amorphous InGaZnO4 cooled from the melt at 270 K/ps, O atom (of a hydroxyl; neighbours Zn at 2.06 Å (which has 4 O), In at 2.11 Å (5 O), Zn at 2.26 Å (5 O); H at 0.978 Å; 0.98 Å from the defect) at interstitial H (charge +1; as a hydroxyl; nearest metals Zn at 2.2 Å, Ga at 2.4 Å, Zn at 2.6 Å, Zn at 2.7 Å and In at 2.7 Å) | r²SCAN with half a core hole (remark: such values missed their lab check; a learned potential made the glass) | shift of the onset of the O K-edge absorption (relative to the same atom without the defect) 1.55 eV | shift of the centroid of the O K-edge absorption (relative to the same atom without the defect) 1.07 eV
a-InZnO (In:Zn = 1:5), O atom (neighbours Zn at 1.98 Å (which has 4 O), Zn at 2.01 Å (4 O), Zn at 2.02 Å (4 O), Zn at 2.14 Å (4 O), Zn at 2.24 Å (4 O); 2.37 Å from the defect) at an O vacancy (charge +2; the missing O was bonded to 4 Zn; nearest metals Zn at 1.7 Å, Zn at 2.4 Å, Zn at 2.7 Å, Zn at 2.9 Å and In at 3.1 Å) | r²SCAN with a full core hole (remark: such values missed their lab check; a learned potential made the glass; includes a lasting rearrangement of the glass) | shift of the onset of the O K-edge absorption (relative to the same atom without the defect) -0.18 eV | shift of the centroid of the O K-edge absorption (relative to the same atom without the defect) -0.78 eV
a-GaZnO (Ga:Zn = 1:5), O atom (neighbours Zn at 1.93 Å (which has 3 O), Zn at 1.97 Å (4 O), Zn at 2.01 Å (4 O), Zn at 2.02 Å (4 O); 2.79 Å from the defect) at an O vacancy (charge 0; the missing O was bonded to 5 Zn; nearest metals Zn at 1.9 Å, Zn at 2.0 Å, Zn at 2.1 Å, Zn at 2.4 Å and Zn at 2.6 Å) | LAK with a full core hole on r²SCAN geometries (remark: such values missed their lab check; a learned potential made the glass) | shift of the onset of the O K-edge absorption (relative to the same atom without the defect) -0.17 eV | shift of the centroid of the O K-edge absorption (relative to the same atom without the defect) -0.03 eV
a-InGaO (In:Ga = 1:2), O atom (of a hydroxyl; neighbours Ga at 1.87 Å (which has 5 O), In at 2.18 Å (6 O); H at 0.984 Å; 0.98 Å from the defect) at interstitial H (charge +1; as a hydroxyl; nearest metals Ga at 2.5 Å, Ga at 2.6 Å, In at 2.7 Å, Ga at 2.7 Å and In at 2.9 Å) | LAK with a full core hole on r²SCAN geometries (remark: such values missed their lab check; a learned potential made the glass; includes a lasting rearrangement of the glass) | shift of the onset of the O K-edge absorption (relative to the same atom without the defect) 1.22 eV | shift of the centroid of the O K-edge absorption (relative to the same atom without the defect) 1.29 eV
In-Ga-Zn oxide (amorphous, 1:4:1 metal atomic ratio), hydroxyl's O at interstitial H (charge +1) | r²SCAN with half a core hole (remark: such values missed their lab check; a learned potential made the glass; some sites include a lasting rearrangement of the glass) | shift of the onset of the O K-edge absorption (relative to the same atom without the defect, mean over 32 sites) 1.99 eV | shift of the onset of the O K-edge absorption (relative to the same atom without the defect, lowest of 32 sites) 1.18 eV | shift of the onset of the O K-edge absorption (relative to the same atom without the defect, highest of 32 sites) 2.60 eV | scatter (1σ) of the shift of the onset of the O K-edge absorption (over 32 sites) 0.39 eV | shift of the onset of the O K-edge absorption (relative to the same atom without the defect, mean over the 7 sites where it's bonded to 2 Ga) 1.78 eV | shift of the onset of the O K-edge absorption (relative to the same atom without the defect, mean over the 6 sites where it's bonded to 1 Ga and 1 Zn) 2.12 eV
amorphous In-Ga oxide (In:Ga = 2:1), O atom (neighbours In at 2.19 Å (which has 6 O), In at 2.20 Å (5 O), In at 2.25 Å (6 O), In at 2.30 Å (6 O); 2.02 Å from the defect) at an O vacancy (charge +2; the missing O was bonded to 2 In and 2 Ga; nearest metals Ga at 2.3 Å, Ga at 2.3 Å, In at 2.4 Å, In at 2.4 Å and In at 3.6 Å) | r²SCAN with a full core hole (remark: such values missed their lab check; a learned potential made the glass) | shift of the onset of the O K-edge absorption (relative to the same atom without the defect) 0.13 eV | shift of the centroid of the O K-edge absorption (relative to the same atom without the defect) -0.65 eV
In-Ga-Zn oxide (amorphous, 2:3:1 metal atomic ratio), O atom (neighbours Ga at 1.84 Å (which has 4 O), Ga at 1.87 Å (4 O), In at 2.17 Å (5 O); 2.86 Å from the defect) at an O vacancy (charge +2; the missing O was bonded to 2 Ga and 1 Zn; nearest metals Zn at 2.2 Å, In at 2.5 Å, Ga at 2.7 Å, Ga at 3.0 Å and Zn at 3.2 Å) | r²SCAN with a full core hole (remark: such values missed their lab check; a learned potential made the glass) | shift of the onset of the O K-edge absorption (relative to the same atom without the defect) 0.15 eV | shift of the centroid of the O K-edge absorption (relative to the same atom without the defect) -0.09 eV